| formula | case | method | remark | result |
|---|---|---|---|---|
| N on O's site in amorphous In-Ga-Zn oxide (In:Ga:Zn = 3:1:1) | at an O site originally bonded to In at 2.09 Å, In at 2.12 Å, In at 2.15 Å, Fermi level at the conduction band minimum, against ½N2 and ½O2 | HSE | a learned potential made the glass; not checked against measurements, and a related check on crystals missed; a single hole may be bound too weakly; one site in one model | defect formation energy E^f[X^q] for q = 0 4.56 eV |
| OH-terminated amorphous SiO₂ (4.1 OH nm⁻²) | C atom (in C8H11O2Si; bonded to H and 2 C; one of 5 alike) of the adsorbed product of the step O-H* + SiPh(OMe)3 → O-SiPh(OMe)2* + MeOH, surface concentration Γ = 0.69 nm⁻² | PBEsol ΔSCF on r2SCAN+rVV10 geometries | its lab check passed, but had no case like this; one small patch, and a learned potential made the glass; the surface is metastable, as it has a lower form; the product may have lower forms | binding energy Eb of the carbon 1s level with respect to the vacuum level of the surface without adsorbates (calibrated to one measured line) 289.81 eV |
| the gas-phase reaction Zr(NMe2)3 → Zr(NMe2)2 + NMe2 | - | PBE0-D3(BJ) | - | Zr-N internuclear distance to the outgoing ligand in the undissociated reactant 2.038 Å; cumulative Wiberg-Mayer bond order of the leaving ligand to the remaining fragment 1.01; relaxed stretching force constant of the bond being broken 280 N/m; total Bader charge of the departing ligand in the reactant complex -0.61 e; electronic dissociation energy to frozen fragments 396 kJ/mol |
| polar orthorhombic (Pca21) HfO2 with Al on 6.25% of the cation sites and compensating vacancies on 1.56% of the O sites | clamped to the polar phase's (001) plane at +2% biaxial strain, in its own lowest orientation, one quasi-random Hf30Al2O63 cell | GGA-PBEsol | not checked against measurements | calculated band gap Eg (counting any defect levels) 3.73 eV |
| bare WC(0001), ending in W | surface C atom (bonded to 6 W; 1.4 Å below the surface's top heavy atom; one of 12 alike) | r2SCAN+rVV10 | - | d_min(C–W) 2.16 Å; distance from C to its farthest bonded W neighbor 2.21 Å |
| Y vacancy on the Si/Y-terminated (001) surface of CrB-type YSi | ideal bulk termination | RPBE | not checked against measurements; this ideal face wouldn't be stable in equilibrium | E_f,eff (300 °C, stoichiometric bulk reference) 0.93 eV |
| gas-phase ion-pair formation e⁻ + NiF(dmamp) → NiF⁻ + dmamp⁺ (rearranged) + e⁻ | dmamp: 1-dimethylamino-2-methyl-2-propoxo | PBE0-D3(BJ)//ωB97X-D3(BJ) | not checked against measurements; a ground state's spin is unsure | thermodynamic energy threshold E_thr at 0 K 7.87 eV |
| amorphous Al₂O₃ with an unpassivated surface | reaction Al* + CH3COOH(g) → Al(CH3COO)* + H* (on O) at a top Al atom (originally bonded to 3 O), 1.11 nm^2 surface supercell | HSE06-D3(BJ)//r2SCAN+rVV10 | not checked against measurements; one patch of a glass that a learned potential made | ΔE of ligand uptake -2.79 eV |
| the gas-phase dissociative ionization e⁻ + AlCl2(dmp) → AlCl2 + dmp⁺ (rearranged) + 2 e⁻ | dmp: 3-dimethylaminopropyl | ωB97M-V//ωB97X-D3(BJ) | not checked against measurements | thermodynamic energy threshold E_thr at 0 K 9.80 eV |
| dimerized Ge(100)-(2×1) surface saturated with one H atom per dimer atom | GeH4 adsorbed, simulation cell cross-section 1.28 nm² | optB88-vdW//r2SCAN+rVV10 | not checked against measurements | molecular adsorption energy, E(surface + molecule) − E(surface) − E(molecule) -0.27 eV |
| free-standing (101) slab of nonpolar orthorhombic (Pbcn) Hf₀.₅Zr₀.₅O₂ with 8 cation layers | indices based on a 4.9 × 5.7 × 5.2 Å unit cell, layered Hf/Zr ordering, bare surfaces | r2SCAN+rVV10 | not checked against measurements; it may have no barrier to the lower form; only metastable | ECN of cation layer 7 from the higher-vacuum-level face 5.8; ECN of cation layer 8 from the higher-vacuum-level face 5.1 |
| gaseous MoCl3Br2 | name: dibromotrichloromolybdenum | ωB97X-D3(BJ) | - | highest Hirshfeld-partitioned spin population at a single Cl center 0.07; Hirshfeld atomic spin population of each Br 0.03 |